{"compound": "Ga vacancy with added 3 H near the interface of amorphous Al2O3 on amorphous InGa3Zn2O8", "system": "at a depth of 2.2 Å in amorphous InGa3Zn2O8 from interface 1", "method": "HISS", "remark": "one site in one model; a metastable level in HSE06; includes a wider rearrangement of the stack; the same calculation in HSE06 missed its lab check", "transition level above valence band of amorphous InGa3Zn2O8 (+2/+1) [eV]": 2.40, "transition level above valence band of amorphous InGa3Zn2O8 (+1/0) [eV]": 1.20}
{"compound": "V_O with added N near the a-HfO2/a-InGa3Zn2O8 interface", "system": "at a depth of 1.0 Å in amorphous HfO2 from interface 1", "method": "HSE06", "remark": "one site in one model; a metastable level; includes a wider rearrangement of the stack; this method missed its lab check", "transition level above valence band of amorphous InGa3Zn2O8 (+3/+2) [eV]": 2.78, "transition level above valence band of amorphous InGa3Zn2O8 (+2/+1) [eV]": 2.41, "transition level above valence band of amorphous InGa3Zn2O8 (+1/0) [eV]": 2.48}